amorphous In-Ga-Zn oxide (In:Ga:Zn = 1:1:2), Zn atom (with a share of the trapped electrons; neighbours O at 1.93, 2.01 and 2.04 Å; nearest metal Zn at 2.47 Å; 2.51 Å from the defect) at interstitial H (charge -1; as a hydroxyl; nearest metals Ga at 2.3 Å, Zn at 2.4 Å, Zn at 2.5 Å, Ga at 2.6 Å and In at 2.8 Å) by r²SCAN (remark: a learned potential made the glass; metals trap two of the electrons, and in HSE06 such forms are almost never as stable as charge +1; includes a lasting rearrangement of the glass) → Δns in the atomic sphere relative to the same atom without the defect 0.08
reactant adduct in the vapor-phase protolysis step MoO2F2 + N2H4 → MoO2(NH2NH)F + HF, singlet by r2SCAN-D4//ωB97X-D3(BJ) (remark: not checked against measurements) → ΔH(298 K) relative to separated reactants -103.0 kJ mol⁻¹